Cr2Mo2FeCoB4 (P2/m) by PBEsol (remark: doubtful: it includes the strain energy of another functional's geometry) -> E_mix (ref. Mo4FeCoB4 and Cr4FeCoB4, both P4/m) 29.80 meV per atom